| formula | symmetry | case | functional | (V − V_0)/V_0 [%] |
|---|---|---|---|---|
| HgCdK2Cl6 | #123 | pressurized to 4.5 GPa | DFT (PBEsol) | -9.536 |
| RuCoNi2Si8 | R3m | at 8 GPa | DFT (PBEsol) | -4.058 |